Simulation summary

compound & symmetry & case & theory & remark & result \\
\hline
MnFeSn$_2$ & No. 123 & - & PBEsol+SOC & not the ground state & D(E) averaged from about 0.2 eV below to about 0.2 eV above E$_F$ 1.106 states/eV per atom; largest atomic spin magnetic moment 2.537 μ_B; maximum on-site orbital magnetic moment (absolute value) 0.068 μ_B \\
C$_2$H$_4$N$_2$S$_2$ & No. 14 & - & HSE06+D3 & - & calculated electronic band gap 3.19 eV \\
CuNiPt$_2$ & No. 2 & - & DFT (PBEsol) & - & wavenumber of the lowest-lying optical phonon at the Brillouin zone centre (negative if imaginary) 74.90 1/cm \\
indium selenobromide & No. 186 & - & HSE06+D3 & - & atomic volume 29.0 Å^3/atom \\
Y$_2$MnS$_4$ & No. 36 & ↑↓↑↓ spin stacking of (001) planes & TM & - & calculated electronic band gap 0.35 eV \\
Ca$_2$Co$_2$CuO$_5$ & No. 38 & (001) in-plane biaxial strain of -1% & DFT (PBEsol) & - & magnetization M 0.33 Bohr magnetons per atom \\
LaTiNO2 & I212121 & +1% biaxial strain in the (001) plane & DFT (PBEsol) & - & calculated min. direct gap 1.381 eV \\
Ba$_2$Ag$_3$Se$_2$Te$_2$ & No. 139 & - & WC & - & D(E) averaged from about 0.2 eV below to about 0.2 eV above E$_F$ 0.151 states/eV per atom \\